Simulation summary

According to BEEF-vdW, Sn$_{2}$Pb$_{2}$Se$_{2}$STe [Pmm2] has an atomic volume of 31 A^3/atom. According to r2SCAN, the neutral In vacancy (VIn) (site 1 of 3) in Sn$_{2}$In$_{5}$ [C2/m] (28-atom cell, In-rich) has a formation enthalpy of 0.1 eV. At the HSE06 level, a sheet of CdSn2S3 [Imm2] (1 layer) (remark: doubtful: it includes the strain energy of another functional's geometry) shows an E$_{form}$ of -0.5 eV per atom. According to HSE06, a neutral Rh-on-Al antisite defect (RhAl) in AlRh$_{3}$ [P4/mbm] (32-atom cell, Al-rich) (remark: doubtful: it includes the strain energy of another functional's geometry) has a formation enthalpy of 4.2 eV. At the HISS level, the Bi$_{2}$S$_{2}$Se (0 1 0) surface [Immm] (13.8 Å film) shows an electron affinity of 4.2 eV. At the r²SCAN+SOC level, a neutral Hf-on-vanadium antisite defect ($\mathrm{Hf_{V}}$) (site 1 of 2) in V$_{3}$HfC$_{4}$ [R$\bar{3}$m] (32-atom cell) shows a density of states N(E) averaged over approximately E$_{F}$ ± 0.4 eV of 0.397 states/eV per atom. At the r2SCAN level, Pb substituting for Fe (4-fold site) in Fe5B2Si [Fmmm] (1 in 20) shows a density of states N(E) averaged over approximately E$_{F}$ ± 0.4 eV of 0.571 states/eV per atom, a spin polarization near E$_{F}$ of -43.01 %, a net spin magnetic moment per cell of 39.86 Bohr magnetons and a largest atomic spin magnetic moment of 2.554 Bohr magnetons. At the r2SCAN level, the GaIrFeTi (1 1 0) surface [F$\bar{4}$3m] (4.2 Å film) (remark: doubtful) shows a surface energy per unit area of 2.0 J m⁻². According to HSE06, N at the C position (NC) in Pt$_{2}$LaB$_{2}$C [I4/mmm] (1 in 5) has a substitution energy of -1.8 eV. According to rev-vdW-DF2, a neutral Pt interstitial in Ba2CaPt7B2 [C2/m] (36-atom cell) has a density of states N(E) averaged over approximately E$_{F}$ ± 0.4 eV of 0.292 states/eV per atom. According to PBEsol, Ni at the Au position (NiAu) (14-fold site) in Ag$_{3}$Au$_{3}$Mg$_{2}$ [Immm] (1 in 12) has a substitution energy of 0.9 eV. At the HSE06 level, a neutral Cr-on-Mg antisite in Mg2CrMn3S8 [R-3m] (28-atom cell, from the pure elements) (remark: doubtful: it includes the strain energy of another functional's geometry) shows a formation enthalpy of -1.0 eV. According to HSE06, the (0001) surface of Ru2Co [P-3m1] (12.6 Å film) has a net magnetization of 1.4 μB/atom. According to HSE12s, the (100) surface of SrPtAgGa2 [P4/nmm] (4.4 Å film) (remark: doubtful: it includes the strain energy of another functional's geometry) has a surface energy per unit area of 0.9 J m⁻². At the mBEEF level, Sb at the Sn position (SbSn) (site 4 of 5) in Sn$_{5}$S$_{4}$Se$_{6}$ [P3m1] (1 in 15) (remark: doubtful: it includes the strain energy of another functional's geometry) shows a substitution energy of 0.9 eV. At the rev-vdW-DF2 level, NbHfCN [P3m1] shows a density of states N(E) averaged over approximately E$_{F}$ ± 0.4 eV of 0.341 states/eV per atom. According to GAM, ZrScGe [P4/nmm] has an atomic volume of 21 A^3/atom. At the HSEsol level, the In$_{2}$Co (0 1 0) surface [Fddd] (4.7 Å film) (remark: doubtful) shows a WF of 4.3 eV. According to MS1, a (100) surface slab of NiNbAs (about 9 Å thick, with Ge for the outermost As) has a density of states N(E) averaged over approximately E$_{F}$ ± 0.2 eV of 0.527 states/eV per atom. At the r2SCAN level, Zn$_{4}$Sc$_{5}$Mg [P4/mmm] shows a lattice parameter a of 3.337 Å and a unit-cell parameter c of 17.49 Å. At the HSE06 level, a neutral As-on-In antisite defect (AsIn) (site 3 of 5) in AlIn$_{5}$As$_{6}$ [Pm] (24-atom cell, from the pure elements) (remark: doubtful: it includes the strain energy of another functional's geometry) shows a formation enthalpy of 2.0 eV. According to r2SCAN, the W$_{2}$GeSi$_{3}$ (0 1 0) surface [Immm] (11.9 Å film) has a WF of 4.5 eV. According to PBEsol, Hg at the Ag position (HgAg) (6-fold site) in Ag$_{2}$S [Cmcm] (1 in 16) has a substitution energy of 0.7 eV. At the r²SCAN+SOC level, the (10-10) surface of La3Pd2CuIn3 [P-62m] (19.7 Å film) shows a calculated bandgap energy of 0.0 eV.